With DD-PBE0 on HSE06 geometries, we obtain for interstitial lithium (Li_{i}) in alpha-quartz silicon dioxide in #154 (charge 0, spin 1/2, about C1 symmetry, nucleus: O with 2 Si at 1.60 to 1.65 Å, 1.65 Å from the atom with the most spin) (remark: this charge is never the stable one; its structure isn't quite that of the measured centre) a Fermi contact hyperfine coupling a_iso of ¹⁷O of -67.5 MHz, an A_dip(¹⁷O) (A∥ = A_iso + 2A_dip) of -3.40 MHz, a C_Q(¹⁷O) of -5.94 MHz and a Voronoi spin population of the atom of 0.032 electrons.
With r2SCAN on HSE06 geometries, we obtain for Si on Hf's site next to interstitial O in monoclinic HfO2 in P21/c (charge -1, spin 1/2, about C1 symmetry, nucleus: O with 1 Si at 1.63 Å and 1 Hf at 2.23 Å, part of the defect, 1.98 Å from the atom with the most spin) (remark: this charge is never the stable one; in a test radical the isotropic part was over 25% off the all-electron value) a Fermi contact hyperfine coupling a_iso of ¹⁷O of -109 MHz and an A_dip(¹⁷O) (A∥ = A_iso + 2A_dip) of -77.4 MHz.
Calculations on a fluorine dopant on an oxygen site (F_{O}) in hexagonal germania (charge 0, spin 1/2, about C1 symmetry, nucleus: O with 2 Ge at 1.73 to 1.74 Å, 4.14 Å from the atom with the most spin) with PBEsol on HSE06 geometries (remark: this charge is never the stable one) yield a Fermi contact hyperfine coupling a_iso of ¹⁷O of -6.91 MHz, an A_dip(¹⁷O) (A∥ = A_iso + 2A_dip) of -1.43 MHz, a C_Q(¹⁷O) of -6.96 MHz and a Voronoi spin population of the atom of 0.009 electrons.
Calculations on a zinc-site vacancy (V_{Zn}) in IGZO (InGaZnO4) in #10 (Ga and Zn ordered in rows, charge +1, spin 1/2, about C1 symmetry, nucleus: O with 2 Ga at 1.82 to 1.99 Å and 1 Zn at 1.92 Å, 2.93 Å from the atom with the most spin) with DD-PBE0 on HSE06 geometries (remark: the state is in doubt) yield a Fermi contact hyperfine coupling a_iso of ¹⁷O of -2.96 MHz, an A_dip(¹⁷O) (A∥ = A_iso + 2A_dip) of -2.31 MHz, a C_Q(¹⁷O) of 3.80 MHz and a Voronoi spin population of the atom of 0.011 electrons.
Calculations on an oxygen interstitial (O_{i}) in alpha-aluminum oxide in #167 (charge +2, spin 1, about C1 symmetry, nucleus: O with 4 Al at 1.83 to 2.04 Å, 4.7 Å from the atom with the most spin) with PBEsol on HSE06 geometries (remark: a lower, rearranged state exists; the ground state is unsure) yield a Fermi contact hyperfine coupling a_iso of ¹⁷O of -1.49 MHz, an A_dip(¹⁷O) (A∥ = A_iso + 2A_dip) of -3.97 MHz, a C_Q(¹⁷O) of 2.06 MHz and a Voronoi spin population of the atom of 0.047 electrons.
With DD-PBE0 on HSE06 geometries, we obtain for a copper dopant on a hafnium site (Cu_{Hf}) in ordered Hf0.5Zr0.5O2 in #7 (polar orthorhombic phase, Hf and Zr in alternate (001) planes, charge +1, spin 2, about C1 symmetry, nucleus: O with 1 Cu at 1.94 Å and 2 Zr at 2.04 to 2.16 Å, 1.94 Å from the atom with the most spin) (remark: this charge is never the stable one; a lower, rearranged state exists) a Fermi contact hyperfine coupling a_iso of ¹⁷O of -13.9 MHz, an A_dip(¹⁷O) (A∥ = A_iso + 2A_dip) of -10.4 MHz, a C_Q(¹⁷O) of -5.93 MHz and a Voronoi spin population of the atom of 0.254 electrons.
Calculations on a defect pair of a gallium dopant on a zinc site and a zinc-site vacancy (Ga_{Zn}–V_{Zn}) in wurtzite zinc(II) oxide in #186 (charge +1, spin 1, about Cs symmetry, nucleus: O with 3 Zn at 1.89 to 1.91 Å, 3.49 Å from the atom with the most spin) with r2SCAN on HSE06 geometries (remark: in a test radical the isotropic part was over 25% off the all-electron value) yield a Fermi contact hyperfine coupling a_iso of ¹⁷O of -9.41 MHz and an A_dip(¹⁷O) (A∥ = A_iso + 2A_dip) of -9.21 MHz.
With DD-PBE0 on HSE06 geometries, we obtain for a tin dopant on a zirconium site (Sn_{Zr}) in m-zirconium dioxide (charge +1, spin 1/2, about C1 symmetry, nucleus: O with 3 Zr at 2.04 to 2.18 Å, 2.87 Å from the atom with the most spin) a Fermi contact hyperfine coupling a_iso of ¹⁷O of -5.26 MHz, an A_dip(¹⁷O) (A∥ = A_iso + 2A_dip) of -7.42 MHz, a C_Q(¹⁷O) of -1.16 MHz and a Voronoi spin population of the atom of 0.043 electrons.
With r2SCAN on HSE06 geometries, we obtain for silicon on the hafnium site (Si_{Hf}) in zircon-type hafnium orthosilicate (charge +2, spin 1, about C1 symmetry, nucleus: O with 1 Si at 1.57 Å and 1 Hf at 2.06 Å, 2.85 Å from the atom with the most spin) (remark: a lower, rearranged state exists; in a test radical the isotropic part was over 25% off the all-electron value) a Fermi contact hyperfine coupling a_iso of ¹⁷O of -10.9 MHz and an A_dip(¹⁷O) (A∥ = A_iso + 2A_dip) of -9.39 MHz.
Calculations on an aluminum dopant on a titanium site (Al_{Ti}) in anatase titania in #141 (charge +1, spin 1, about Cs symmetry, nucleus: O with 3 Ti at 1.92 to 2.00 Å, 2.78 Å from the atom with the most spin, mean of 2 alike) with HSE06 (remark: a lower, rearranged state exists) yield a Fermi contact hyperfine coupling a_iso of ¹⁷O of -3.41 MHz, an A_dip(¹⁷O) (A∥ = A_iso + 2A_dip) of -2.75 MHz, a C_Q(¹⁷O) of -1.19 MHz, an electric field gradient asymmetry parameter of 0.77, a Voronoi spin population of the atom of 0.030 electrons and a net s-electron spin within the atom's projector augmented-wave sphere of 0.001 electrons.
With HSE06, we obtain for an oxygen interstitial (O_{i}) in bixbyite indium(III) oxide (charge +1, spin 1/2, about C1 symmetry, nucleus: O with 1 O at 1.32 Å and 2 In at 2.18 to 2.32 Å, part of the defect and with the most spin) a Fermi contact hyperfine coupling a_iso of ¹⁷O of -47.9 MHz, an A_dip(¹⁷O) (A∥ = A_iso + 2A_dip) of -96.6 MHz, a C_Q(¹⁷O) of 14.5 MHz, an electric field gradient asymmetry parameter of 0.87, a Voronoi spin population of the atom of 0.547 electrons and a net s-electron spin within the atom's projector augmented-wave sphere of 0.009 electrons.